When Al4 Pt1 Rh3 (Pmmm) is calculated with hybrid DFT (HSE06), the theoretical energy band gap is 0.00 eV.
When KYSiSe3S (P21) is calculated with evGW@r2SCAN, the theoretical energy band gap is 4.35 eV.
We ran HSE06+D3(BJ) on Se3 Sn2 Te1 (Pmn2₁) and found that its theoretical energy band gap is 0.19 eV.
When C3 N6 Sc1 Y1 (Cm) is calculated with hybrid DFT (HSE06), the theoretical energy band gap is 3.17 eV.
We ran HSE12s on a two-dimensional structure of Cl1 I2 Rh1 (C2/m) (1 layer) and found that its theoretical energy band gap is 2.59 eV.
When a two-dimensional structure of Hf1 S2 Se2 Ta1 (Cm) (1 layer) is calculated with HSEsol, the theoretical energy band gap is 0.00 eV.
When C1 N3 Nb2 Ti2(010) surface (C2/m) (4.6 Å film) is calculated with hybrid DFT (HSE06), the theoretical energy band gap is 0.00 eV.
We ran hybrid DFT (HSE06) on a thin (100)-oriented layer of Mn1 Pt2 Zr1 (about 8 Å thick) and found that its theoretical energy band gap is 0.00 eV.
When Ca6 Ge1 N6 Si1 (R3) is calculated with vdW-DF3-opt2, the theoretical energy band gap is 0.57 eV.
When Cu1 Si4 Zr2 (Cmcm) is calculated with EV93, the theoretical energy band gap is 0.00 eV.
We ran PBEsol+SOC on Co1 Pt7 (Fm-3m) and found that its theoretical energy band gap is 0.00 eV.
When As3 Cd2 Fr4 Sb1 Zn2 (Imm2) is calculated with LC-ωPBE, the theoretical energy band gap is 3.92 eV.
We ran hybrid DFT (HSE06) on Ba2SeH2 (P-3m1) and found that its theoretical energy band gap is 2.90 eV.
We ran hybrid DFT (HSE06) on C2 Hf2 N3 Nb3(100) surface (C2/m) (9.2 Å film) and found that its theoretical energy band gap is 0.00 eV.
When Be2 Li1 Na1 P2(11-20) surface (P-3m1) (9.1 Å film) is calculated with HSEsol, the theoretical energy band gap is 2.02 eV.
We ran hybrid DFT (HSE06) on Hf1 O2(110) surface (C2/m) (8.9 Å film) and found that its theoretical energy band gap is 6.20 eV. When bulk Hf1 O2 (phase not stated) is measured, the band gap is 5.8 eV (approximate).